| Compound | Space group | Case | observed | Method | Remark | Result |
|---|---|---|---|---|---|---|
| MgGeN2 | P3m1, No. 156 | (11-20) slab, thickness t = 4.8 Å | - | PBE+D3 | - | ionisation energy 5.21 eV |
| Hg5S4Se | I-4m2, No. 119 | (100) slab, thickness t = 4.2 Å | - | DFT-PBEsol | - | average distance from each atom to its closest neighbor 2.474 angstrom; slab thickness between the outermost nuclei 2.971 angstrom; smallest interatomic separation 2.452 angstrom |
| Bi2Sb2SeTe5 | - | neutral Te vacancy (V_{Te}) (next to 2 Bi and 1 Sb) in a sheet, periodic cell with 20 atoms | - | DFT-HSE06 | doubtful | CBM depth below vacuum 4.34 eV |
| NaGaO2 | R-3m, No. 166 | neutral O vacancy (V_{O}), periodic cell with 28 atoms | - | PBE0@PBE | - | calculated maximum bandgap in the neighbourhood of the Fermi energy 3.691 eV; calculated energy gap between occupied and unoccupied states 3.691 eV |
| Ni | Fm-3m, No. 225 | (111) slab, thickness t = 12.2 Å | Ni (Fm-3m): mean surface energy = 1.9 J/m² (solid-vapour, near melting point) | LDA (VWN) | doubtful: it includes the strain energy of another functional's geometry | γ_surf 2.49 J/m^2 |
| CsRbSnI6 | F-43m, No. 216 | - | - | TPSS | doubtful: it includes the strain energy of another functional's geometry | formation energy from the elements -1.01 eV per atom |
| Sn2SSe3 | C2/m, No. 12 | two-dimensional structure, 1-layer-thick film | - | PBE+D3(BJ) | - | CBM depth below vacuum 5.20 eV |
| orthorhombic PdS2 | Pbca, No. 61 | two-dimensional structure, 2-layer slab | - | rev-vdW-DF2 | - | average distance from each atom to its closest neighbor 2.189 angstrom; thickness t measured between outermost atomic centres 5.038 angstrom; mean interlayer distance 3.718 angstrom |
| RbKBrI | P4/mmm, No. 123 | - | - | DFT-PBE | - | lattice parameter a 5.003 angstrom; c 7.200 angstrom; density ρ 3.053 g/cm3; average distance from each atom to its closest neighbor 3.538 angstrom; smallest interatomic separation 3.538 angstrom |
| LuAlTa2O8 | Immm, No. 71 | - | - | PW91 | - | conduction-band effective mass 0.99 m_0 |
| SbTe2I | Pmma, No. 51 | (001) slab, thickness t = 17.0 Å | - | PET-MAD-S 1.6 (machine-learned potential) | - | γ_surf 0.19 J/m^2 |
| Zn3CdTe2Se2 | Cmm2 | - | - | PET-OMAD-S (machine-learned potential) | - | bulk modulus B 52 GPa |